Computed values

Within DFT-r2SCAN, Mg3In [#47] is found to have an interband ε2 (0.5 eV) of 97, an interband ε2 (0.75 eV) of 68, an interband ε2 (1 eV) of 54, an interband ε2 (1.25 eV) of 42, an interband ε2 (1.5 eV) of 27 and an interband ε2 (2 eV) of 17.
Within DFT-r2SCAN, tantalum arsenide [#187] is found to have an interband ε2 (3 eV) of 14 and an interband ε2 (5 eV) of 17.
CsCd2 [#74] was studied in DFT-r2SCAN, where its interband ε2 (3 eV) equals 8.2 and its interband ε2 (5 eV) equals 1.7.
Y3Rh9Si2Sb3 [#189] was studied in DFT-r2SCAN, where its interband ε2 (0.5 eV) equals 60, its interband ε2 (0.75 eV) equals 39, its interband ε2 (1 eV) equals 26, its interband ε2 (1.25 eV) equals 23, its interband ε2 (1.5 eV) equals 21 and its interband ε2 (2 eV) equals 19.